Calculations on the aqueous cleavage of the Si-H bond of SiH(SiH3)2-H (a cluster model of silicon) by OH⁻ with N(CH3)4⁺ (associative route in 1 M pre-associated etchant with 3 extra explicit solvent waters) with ωB97M-V/SMD//B3LYP-D4 (remark: this method missed its lab check; rough, as its top isn't a saddle) yield a gas-phase electronic contribution to the activation free energy at 25 °C of -15.8 kJ mol⁻¹, a continuum solvation contribution to ΔG‡ at 25 °C of 36.0 kJ mol⁻¹, a zero-point energy contribution to the Gibbs free energy of activation at 25 °C of -3.3 kJ mol⁻¹, a thermal enthalpy term in the activation free energy at 25 °C of 2.4 kJ mol⁻¹ and an entropic barrier −TΔS‡ at 25 °C of 43.9 kJ mol⁻¹. With ωB97M-V/SMD//B3LYP-D4, we obtain for attack by H2O2, with retention of its O–O bond, that ruptures the Ge–O bond of a Ge(OH)3-OGe(OH)3 cluster representing GeO2 in aqueous medium (extra explicit waters: 3, etchant: 1 M, mechanism: associative) (remark: this method missed its lab check) a gas-phase electronic contribution to the activation free energy at 25 °C of -94.2 kJ mol⁻¹, a continuum solvation contribution to ΔG‡ at 25 °C of 62.1 kJ mol⁻¹, a zero-point energy contribution to the Gibbs free energy of activation at 25 °C of 14.6 kJ mol⁻¹, a thermal enthalpy term in the activation free energy at 25 °C of -7.3 kJ mol⁻¹ and an entropic barrier −TΔS‡ at 25 °C of 72.0 kJ mol⁻¹. Calculations on the breaking of the Ge-Si bond in a cluster model of SiGe, GeH(GeH3)2-SiH3, on reaction with F⁻ in the aqueous phase (direct reaction in 1 M etchant without forming an adduct, 3 extra explicit solvent waters) with ωB97M-V/SMD//B3LYP-D4 (remark: this method missed its lab check; ωB97M-V's barriers for Ge and SiGe are far above those from measured etch rates) yield a gas-phase electronic contribution to the activation free energy at 25 °C of 60.1 kJ mol⁻¹, a continuum solvation contribution to ΔG‡ at 25 °C of 67.7 kJ mol⁻¹, a zero-point energy contribution to the Gibbs free energy of activation at 25 °C of -9.0 kJ mol⁻¹, a thermal enthalpy term in the activation free energy at 25 °C of 0.5 kJ mol⁻¹ and an entropic barrier −TΔS‡ at 25 °C of 55.1 kJ mol⁻¹. With ωB97M-V/SMD//B3LYP-D4, we obtain for the attack of HF in water that breaks the Ge-Ge bond of Ge(SiH3)2(OH)-GeH3 (a model cluster for SiGe) (direct reaction in 1 M etchant without forming an adduct, 3 extra explicit solvent waters) (remark: this method missed its lab check; ωB97M-V's barriers for Ge and SiGe are far above those from measured etch rates) a gas-phase electronic contribution to the activation free energy at 25 °C of 136.2 kJ mol⁻¹, a continuum solvation contribution to ΔG‡ at 25 °C of -47.4 kJ mol⁻¹, a zero-point energy contribution to the Gibbs free energy of activation at 25 °C of -2.5 kJ mol⁻¹, a thermal enthalpy term in the activation free energy at 25 °C of 0.3 kJ mol⁻¹ and an entropic barrier −TΔS‡ at 25 °C of 51.7 kJ mol⁻¹.